DFT results

Crystal	System	Functional	Remark	Net Mo growth per cycle (300 °C) [atoms/nm²]
thermally activated ALD of molybdenum on Mo(110) with [Mo(η6-PhEt)2] in the first half-cycle and N2H4 in the second	doses: 10 Pa for 2 s then 100 Pa for 10 s, with 5 s purges, PhEt: ethylbenzene	a mean-field microkinetic model on rev-vdW-DF2 (worse than guessing on published processes)	this model missed its lab check; the model has no sink for the precursor's carbon, so any that stays limits growth; saturation is unsure, as dense layers rebuild the surface; no growth of Mo, with solid C favoured; that may be false, as this functional puts deposition too far uphill; not yet steady	0.00